Calculated properties

With r2SCAN+rVV10, we obtain for (Zn, Si)-codoped w-GaN with Zn on 25% and Si on 25% of cation sites (stress-free, one quasi-random Ga24Zn12Si12N48 cell, uniform polarization reversal through the layered hexagonal structure) a V‡ per cation site of 21.27 Å³, a c/a ratio at the transition state of 1.427 and a calculated VBM–CBM gap (at the transition state) of 1.5 eV.
With r2SCAN+rVV10, we obtain for (Hf, C)-codoped Al0.75Sc0.25N in the layered hexagonal structure (buckling fixed at zero, 8.33% cation and 8.33% anion substitution, respectively) (stress-free, one quasi-random Al32Sc12Hf4C4N44 cell) a cell volume divided by the number of cation sites of 22.21 Å³ and a c/a ratio of 1.264.